compound; space group; system; functional; remark; log10 of the solubility in He atoms per host atom (100 °C); log10 of the solubility in He atoms per host atom (400 °C); log10 of the solubility in He atoms per host atom (800 °C)
ZrSi2; Cmcm; He at an interstitial site (He_{i}), helium pressure of 1 bar, provided no compound is formed; PBEsol on rescaled r2SCAN geometries; not checked against measurements; -48.1; -29.8; -21.3
Ti2N; P42/mnm; interstitial He, under 1 bar of He, if no compound forms; RPBE on rescaled r2SCAN geometries; not checked against measurements; -50.1; -30.3; -21.1